DFT results

Q: What does r²SCAN+rVV10 give for Hg₂TeCl₂ in P2₁/m, No. 11?
A: The net spin moment is 0.00 μ_B/atom.

Q: What does PBE give for Ga₃Mg in Pm3̄m, No. 221?
A: The net spin moment is 0.00 μ_B/atom.

Task: estimate the r²SCAN+U result for NiCdO₂ in R3̄m, No. 166.
Answer: net spin moment 0.00 μ_B/atom

Q: What does PBE give for TlMgY in P6̄2m, No. 189?
A: The net spin moment is 0.00 μ_B/atom.